DFT results

NiCuZnGa (F-43m) by DFT-r2SCAN => compression modulus 155 GPa
monoclinic molybdenum cobalt silicide (Mo6Co5Si2) (C2/m) by DFT-r2SCAN => formation energy -0.20 eV per atom